Computed values

According to r²SCAN, a Zn atom (bonded to 4 O; 3.60 Å from the defect) at an O vacancy (charge 0; the missing O was bonded to 1 In and 2 Ga; nearest metals Ga at 1.6 Å, Ga at 1.8 Å, In at 2.3 Å, Zn at 2.9 Å and Zn at 3.0 Å) in non-crystalline InGaZnO$_{4}$ (remark: not checked against measurements; a learned potential made the glass; with the core hole its sign may differ) has an initial-state zinc 1s core-electron binding energy minus its mean value in the film without defects of 0.04 eV and an initial-state contribution to the Zn 1s binding energy shift, referenced to the same atom with no defect present of -0.04 eV.